Simulation summary

According to r2SCAN + SOC, Br7Cd3Cs (C2/m) has a valence-band spin splitting Δ_v of 0.00 meV, a linear-in-k valence-band spin-splitting parameter of 0.00 eV Å, a conduction-band spin splitting Δ_c of 0.00 meV and a conduction-band spin-splitting coefficient α of 0.00 eV Å.